| crystal | system | theory | remark | most stable charge state [e] |
|---|---|---|---|---|
| an extra Be atom in amorphous InGaZnO4 | Fermi level at mid-gap | r²SCAN | not checked against measurements; a learned potential made the glass | 2 |